HSE06 gives hexagonal Ti3Mo3Ge2Si in #189 (under uniaxial strain of -2% in the [0001] direction) a volume per atom of 15.1 Å^3/atom. PBEsol+D3(BJ) predicts that rhombohedral GaAl3P2Bi2 in #160 (+1.5% equibiaxial strain in (0001)) has a strain-induced change in total energy of 3.856 meV/atom and a mean in-plane stress σ∥ (positive = tensile) of 1.611 GPa. WC predicts that tetragonal AgGa2Ge in #123 (remark: doubtful) has an average band velocity magnitude at EF of 11.45 10⁵ m/s. PBEsol predicts that trigonal NbTiN in #157 has a heat of formation of -1.28 eV atom⁻¹. WC predicts that HfNb2VC4 in I4/mmm has an average DOS within approximately ±0.2 eV of the Fermi level of 0.402 states/eV per atom. r²SCAN gives tetragonal NbMo2Pt in #131 a heat of formation of -0.22 eV atom⁻¹. r2SCAN+D4 predicts that Al3BN4 in P-43m (+0.5% biaxial strain in the (110) plane) (remark: without LO-TO splitting) has a highest phonon wavenumber at q = 0 (without LO–TO splitting) of 787 cm^-1. HSE06 predicts that orthorhombic WAlSe3S in #38 has a calculated bandgap of 0.00 eV.